Computed values

[r2SCAN] In-Zn-O in the amorphous phase (In:Zn at. ratio 1:3), Zn atom (bonded to 4 O; to 5 O without the defect; 2.43 Å from the defect) at an O vacancy holding one H (charge +1; as H on metal; the missing O was bonded to 1 In and 3 Zn; nearest metals Zn at 2.0 Å, Zn at 2.0 Å, In at 2.4 Å, Zn at 2.4 Å and Zn at 3.2 Å) (remark: such values missed their lab check; a learned potential made the glass; the sign means little, as η is near 1): ⁶⁷Zn C_Q = 24.6 MHz, η_Q = 0.99
[r2SCAN] amorphous form of InGaZnO₄, Zn atom (bonded to 4 O; 3.76 Å from the defect) at an O vacancy holding two H (charge +2; as one H on metal and a hydroxyl; the missing O was bonded to 3 In and 1 Ga; nearest metals In at 2.1 Å, In at 2.2 Å, Ga at 2.3 Å, In at 2.4 Å and Ga at 3.4 Å) (remark: such values missed their lab check; a learned potential made the glass): ⁶⁷Zn C_Q = 22.8 MHz, η_Q = 0.57
[LAK on r2SCAN geometries] Ga-Zn-O in the amorphous phase (Ga:Zn at. ratio 1:1), Zn atom (bonded to 4 O; to 5 O without the defect; 2.17 Å from the defect) at an O vacancy (charge +2; the missing O was bonded to 2 Ga and 1 Zn; nearest metals Ga at 1.9 Å, Ga at 2.0 Å, Zn at 2.2 Å, Zn at 3.1 Å and Ga at 3.2 Å) (remark: such values missed their lab check; a learned potential made the glass): ⁶⁷Zn C_Q = 24.8 MHz
[HSE06 on r2SCAN geometries] Ga-Zn-O in the amorphous phase (Ga:Zn at. ratio 1:2), Zn atom (with a share of the trapped electrons; neighbours O at 2.00, 2.02 and 2.07 Å; nearest metal Ga at 2.38 Å; 3.23 Å from the defect) at interstitial H (charge -1; as a hydroxyl; nearest metals Ga at 2.3 Å, Zn at 2.4 Å, Ga at 2.7 Å, Ga at 2.8 Å and Zn at 2.9 Å) (remark: such values missed their lab check; a learned potential made the glass; metals trap two of the electrons, and in HSE06 such forms are almost never as stable as charge +1): ⁶⁷Zn C_Q = -26.7 MHz, η_Q = 0.64
[r2SCAN] amorphous In-Ga-Zn oxide (In:Ga:Zn = 5:1:6), Zn atom (bonded to 3 O; 2.61 Å from the defect) at interstitial H (charge -1; as a hydroxyl; nearest metals In at 2.6 Å, Zn at 2.6 Å, In at 2.7 Å, Zn at 2.7 Å and In at 2.8 Å) (remark: such values missed their lab check; a learned potential made the glass; the structure isn't a minimum in HSE06; it may ionize in a larger cell; metals trap two of the electrons, and in HSE06 such forms are almost never as stable as charge +1): ⁶⁷Zn C_Q = 52.7 MHz, η_Q = 0.19
[r2SCAN] amorphous indium gallium zinc oxide with an atomic ratio of In:Ga:Zn = 1:1:2, Zn atom (bonded to 5 O; to 4 O without the defect; 2.55 Å from the defect) at an O vacancy holding two H (charge +2; as one H on metal and a hydroxyl; the missing O was bonded to 1 In, 1 Ga and 2 Zn; nearest metals In at 2.0 Å, Zn at 2.2 Å, Zn at 2.4 Å, Ga at 2.6 Å and Zn at 3.5 Å) (remark: such values missed their lab check; a learned potential made the glass; includes a lasting rearrangement of the glass): ⁶⁷Zn C_Q = -23.6 MHz, η_Q = 0.14
[r2SCAN with semicore states] amorphous indium gallium zinc oxide with an atomic ratio of In:Ga:Zn = 1:3:6, Zn atom (bonded to 5 O at 1.91 to 2.27 Å), melt-quench model no. 1, without defects (remark: such values missed their lab check; a learned potential made the glass): ⁶⁷Zn C_Q = 22.7 MHz
[LAK on r2SCAN geometries] amorphous In-Zn oxide (In:Zn = 1:5), Zn atom (neighbours O at 1.91, 1.96 and 2.00 Å; H at 1.70 Å; nearest metal Zn at 2.84 Å; 1.7 Å from the defect) at an O vacancy holding two H (charge +2; as one H on metal and a hydroxyl; the missing O was bonded to 1 In and 3 Zn; nearest metals Zn at 1.9 Å, Zn at 2.2 Å, In at 2.3 Å, Zn at 2.8 Å and Zn at 3.1 Å) (remark: such values missed their lab check; a learned potential made the glass; the sign means little, as η is near 1): ⁶⁷Zn C_Q = 12.2 MHz, η_Q = 0.89
[r2SCAN] amorphous indium gallium zinc oxide with an atomic ratio of In:Ga:Zn = 1:2:1, Zn atom (bonded to 4 O; 2.58 Å from the defect) at interstitial H (charge -1; as a hydroxyl; nearest metals Zn at 2.4 Å, Ga at 2.5 Å, Zn at 2.6 Å, Ga at 2.7 Å and Zn at 2.7 Å) (remark: such values missed their lab check; a learned potential made the glass; it may ionize in a larger cell; metals trap two of the electrons, and in HSE06 such forms are almost never as stable as charge +1; the sign means little, as η is near 1): ⁶⁷Zn C_Q = -22.0 MHz, η_Q = 0.96
[LAK on r2SCAN geometries] Ga-Zn-O in the amorphous phase (Ga:Zn at. ratio 1:5), Zn atom (bonded to 4 O; 2.60 Å from the defect) at interstitial H (charge -1; as H on metal; nearest metals Zn at 1.6 Å, Zn at 1.8 Å, Zn at 2.6 Å, Ga at 2.9 Å and Zn at 3.2 Å) (remark: such values missed their lab check; a learned potential made the glass; usually not the lowest form at this charge): ⁶⁷Zn C_Q = 24.0 MHz
[r2SCAN] amorphous indium gallium zinc oxide with an atomic ratio of In:Ga:Zn = 1:3:2, Zn atom (bonded to 4 O at 1.98 to 2.07 Å), melt-quench model no. 3, without defects (remark: such values missed their lab check; a learned potential made the glass): ⁶⁷Zn C_Q = 13.4 MHz, η_Q = 0.59
[LAK on r2SCAN geometries] amorphous indium gallium zinc oxide with an atomic ratio of In:Ga:Zn = 1:4:1, Zn atom (bonded to 4 O; 3.38 Å from the defect) at an O vacancy holding one H (charge +1; as H on metal; the missing O was bonded to 1 In and 2 Ga; nearest metals Ga at 1.7 Å, Ga at 1.9 Å, In at 2.2 Å, Ga at 3.4 Å and In at 3.4 Å) (remark: such values missed their lab check; a learned potential made the glass): ⁶⁷Zn C_Q = 24.8 MHz
[LAK on r2SCAN geometries] amorphous indium gallium zinc oxide with an atomic ratio of In:Ga:Zn = 3:1:2, Zn atom (neighbours O at 2.00, 2.01 and 2.02 Å; H at 1.66 Å; nearest metal Ga at 3.06 Å; 1.66 Å from the defect) at an O vacancy holding one H (charge +1; as H on metal; the missing O was bonded to 3 In and 1 Zn; nearest metals Zn at 1.8 Å, In at 2.1 Å, In at 2.5 Å, In at 2.6 Å and Zn at 3.6 Å) (remark: such values missed their lab check; a learned potential made the glass): ⁶⁷Zn C_Q = -7.5 MHz, η_Q = 0.48
[r2SCAN] amorphous indium gallium zinc oxide with an atomic ratio of In:Ga:Zn = 4:1:1, Zn atom (bonded to 4 O; 3.37 Å from the defect) at interstitial H (charge -1; as H on metal; nearest metals In at 1.9 Å, In at 2.2 Å, In at 2.5 Å, In at 2.6 Å and Zn at 3.2 Å) (remark: such values missed their lab check; a learned potential made the glass; usually not the lowest form at this charge; includes a lasting rearrangement of the glass): ⁶⁷Zn C_Q = -21.1 MHz, η_Q = 0.62
[LAK on r2SCAN geometries] amorphous indium gallium zinc oxide with an atomic ratio of In:Ga:Zn = 2:1:2, Zn atom (bonded to 4 O; 2.88 Å from the defect) at an O vacancy holding two H (charge 0; as two H on metals; the missing O was bonded to 1 In, 1 Ga and 2 Zn; nearest metals Zn at 2.0 Å, Zn at 2.0 Å, Ga at 2.5 Å, In at 2.8 Å and Zn at 3.1 Å) (remark: such values missed their lab check; a learned potential made the glass; includes a lasting rearrangement of the glass): ⁶⁷Zn C_Q = 8.5 MHz
[LAK on r2SCAN geometries] amorphous indium gallium zinc oxide with an atomic ratio of In:Ga:Zn = 1:1:4, Zn atom (bonded to 5 O at 1.96 to 2.12 Å), melt-quench model no. 1, without defects (remark: such values missed their lab check; a learned potential made the glass): ⁶⁷Zn C_Q = -20.9 MHz
[r2SCAN] amorphous indium gallium zinc oxide with an atomic ratio of In:Ga:Zn = 2:1:3, Zn atom (bonded to 4 O; 2.39 Å from the defect) at an O vacancy (charge 0; the missing O was bonded to 1 In, 1 Ga and 2 Zn; nearest metals Zn at 1.7 Å, In at 1.7 Å, Ga at 2.0 Å, Zn at 2.4 Å and Zn at 3.5 Å) (remark: such values missed their lab check; a learned potential made the glass; it may ionize in a larger cell; includes a lasting rearrangement of the glass; the sign means little, as η is near 1): ⁶⁷Zn C_Q = -16.5 MHz, η_Q = 0.97
[r2SCAN] amorphous indium gallium zinc oxide with an atomic ratio of In:Ga:Zn = 3:1:1, Zn atom (bonded to 4 O at 1.97 to 2.05 Å), melt-quench model no. 3, without defects (remark: such values missed their lab check; a learned potential made the glass): ⁶⁷Zn C_Q = -9.8 MHz, η_Q = 0.78
[r2SCAN] amorphous indium gallium zinc oxide with an atomic ratio of In:Ga:Zn = 2:1:1, Zn atom (bonded to 5 O at 1.96 to 2.48 Å), melt-quench model no. 1, without defects (remark: such values missed their lab check; a learned potential made the glass): ⁶⁷Zn C_Q = -10.7 MHz, η_Q = 0.76
[HSE06 on r2SCAN geometries] amorphous indium gallium zinc oxide with an atomic ratio of In:Ga:Zn = 2:2:1, Zn atom (bonded to 4 O; to 5 O without the defect; 2.48 Å from the defect) at interstitial H (charge -1; as H on metal; nearest metals Ga at 1.6 Å, Ga at 2.4 Å, Zn at 2.5 Å, Zn at 3.0 Å and In at 3.5 Å) (remark: such values missed their lab check; a learned potential made the glass; usually not the lowest form at this charge; includes a lasting rearrangement of the glass): ⁶⁷Zn C_Q = -31.2 MHz
[LAK on r2SCAN geometries] In-Zn-O in the amorphous phase (In:Zn at. ratio 1:2), Zn atom (bonded to 4 O; 3.96 Å from the defect) at an O vacancy holding two H (charge +2; as one H on metal and a hydroxyl; the missing O was bonded to 2 In and 2 Zn; nearest metals Zn at 2.0 Å, In at 2.1 Å, In at 2.6 Å, Zn at 3.0 Å and Zn at 3.0 Å) (remark: such values missed their lab check; a learned potential made the glass): ⁶⁷Zn C_Q = 20.7 MHz